DFT results

Sc2H2IBr3 [P3m1] by rVV10 → harmonic mean of the directional hole effective masses 1.041 m0, shear modulus (VRH average) 17.61 GPa, Hill Young's modulus EH 45.04 GPa, C11 102.4 GPa, C12 32.10 GPa
PbCl2F [I4/mmm, no. 139] by vdW-DF (remark: doubtful: the gap is so narrow that the bands may be inverted) → harmonic mean of the directional hole effective masses 2.120 m0
ZnCu2I4 [P-42m, no. 111] by LDA → harmonic mean of the directional hole effective masses 0.487 m0, shear modulus (VRH average) 15.64 GPa, Hill Young's modulus EH 40.58 GPa, C11 46.51 GPa, C12 26.20 GPa, C13 27.51 GPa
At2I [C2] by rVV10 (remark: doubtful) → harmonic mean of the directional hole effective masses 1.787 m0
Bi3SbSSeTe4 [Cm] by rVV10 → harmonic mean of the directional hole effective masses 0.205 m0, maximum zone-centre phonon frequency ω_max of the modelled cell 183.5 cm⁻¹
RuInKH6 [P312, no. 149] by PBEsol (remark: doubtful) → harmonic mean of the directional hole effective masses 1.489 m0
ZnCd4Se2Te3 [Imm2, no. 44] by AM05 → harmonic mean of the directional hole effective masses 0.184 m0
LaNa2SbTe4 [P2/m, no. 10] by r²SCAN → harmonic mean of the directional hole effective masses 0.352 m0
KRb2ScCl6 [R-3] by PBEsol (remark: doubtful) → harmonic mean of the directional hole effective masses 4.217 m0
KCuC2 [P4/mmm] by r2SCAN+SOC → harmonic mean of the directional hole effective masses 1.018 m0
BiLaNa2S4 [P2/m, no. 10] by WC → harmonic mean of the directional hole effective masses 0.567 m0
CdCu2SiTeS3 [Cm, no. 8] by PBEsol (remark: doubtful) → harmonic mean of the directional hole effective masses 0.716 m0